orthorhombic Sr5Co2Fe2O11 (Immm, #71)
functional: r2SCAN+U
density: 5.25 g/cm³

tetragonal Ag2MnCl4 (P-42m, #111)
functional: r2SCAN+U+rVV10
density: 3.82 g/cm³
energy above competing phases: 96 meV/atom

orthorhombic Sr7Co2O10 (Imm2, #44)
functional: r2SCAN meta-GGA
density: 5.29 g/cm³
energy above competing phases: 31 meV/atom
cohesive energy: 5.20 eV/atom
states at Fermi level: 0.17 per eV per atom

hexagonal RbHg3 (P63/mmc, #194)
functional: r2SCAN meta-GGA
density: 8.56 g/cm³
energy above competing phases: 19 meV/atom
cohesive energy: 0.77 eV/atom
states at Fermi level: 0.50 per eV per atom